Simulation summary

hexagonal Ta3NdS6 (P6322) by PBE => mass density 6.95 g/cm3, E_hull (compound itself excluded from the hull) -69 meV atom⁻¹
cubic Zn2NiLi (Fm-3m) by r2SCAN => mass density 6.70 g/cm3, E_hull (compound itself excluded from the hull) 2 meV atom⁻¹, atomization energy per atom 2.52 eV/atom, N(EF) 0.37 per eV per atom
TiFe2Be (Fm-3m) by r2SCAN => mass density 6.30 g/cm3, atomization energy per atom 4.45 eV/atom, N(EF) 0.79 per eV per atom
WBe2C2 (P63/mmc) by r²SCAN+rVV10 => mass density 9.33 g/cm3, atomization energy per atom 6.55 eV/atom
tetragonal Cr6CsO12 (I4/m) by r²SCAN+U => mass density 4.88 g/cm3, N(EF) 0.123 per eV per atom
orthorhombic SrBr2 (Pnnm) by r2SCAN => mass density 3.58 g/cm3, E_hull (compound itself excluded from the hull) 27 meV atom⁻¹, atomization energy per atom 3.88 eV/atom; vs experimental value: SrBr2 (P4/n): density = 4.22 g/cm³ (288 to 298 K), cohesive energy = 264.7 kcal/mol
tetragonal InAu2La2 (P4/mbm) by r2SCAN => mass density 9.77 g/cm3, E_hull (compound itself excluded from the hull) -19 meV atom⁻¹, atomization energy per atom 4.32 eV/atom, N(EF) 0.68 per eV per atom
tetragonal SnIr5Gd2Si2 (P4/mbm) by r2SCAN => mass density 14.20 g/cm3, E_hull (compound itself excluded from the hull) 84 meV atom⁻¹, atomization energy per atom 6.46 eV/atom, N(EF) 0.28 per eV per atom